Compound & Space group & System & Method & Remark & Result \\
\hline
copper & - & (0001) film, about 14 Å thick, with Ag for the outermost Cu & PBEsol & doubtful & WF 4.8 eV \\
Sn2Si3C2Ge3 & P1 & N substituting for C (next to 1 Si), 1 in 6 & PBE & - & density of states within about 0.4 eV of the Fermi energy 0.159 states/eV per atom \\
Al3NP2 & P3m1 & neutral Al vacancy (next to 3 N and 1 P), 24-atom cell, from the pure elements & PET-OMat-S (machine-learned potential) & - & E$_{form}$ 4.5 eV \\
Cu2SnS3 & Cc & (010) surface, 11.4 Å film & SCAN & doubtful: it includes the strain energy of another functional's geometry & γ$_{surf}$ 0.5 J m⁻² \\